{"formula": "Zr", "sg": "P63/mmc", "case": "B trapped at a vacancy, vacancies in equilibrium, under 1 bar each of B2H6 and H2, if no compound forms", "xc": "r2SCAN", "remark": "not checked against measurements; a site further from the vacancy may bind it more; beyond the dilute limit, so only a formal value", "log10 of the solubility in B atoms per host atom (800 °C)": -1.4}
{"formula": "CoSi2", "sg": "Fm-3m", "case": "point defect B(i), B takes a site of Co and pushes that atom out, under 1 bar each of B2H6 and H2, if no compound forms", "xc": "r²SCAN+rVV10 on rescaled r²SCAN geometries", "remark": "not checked against measurements; the lowest interstitial has a host atom off its site, which may take a high barrier to reach; in the undisturbed crystal it would dissolve less, bind to vacancies much more strongly and perhaps move faster; beyond the dilute limit, so only a formal value", "log10 of the solubility in B atoms per host atom (100 °C)": -1.0, "log10 of the solubility in B atoms per host atom (400 °C)": 2.1, "log10 of the solubility in B atoms per host atom (800 °C)": 3.7}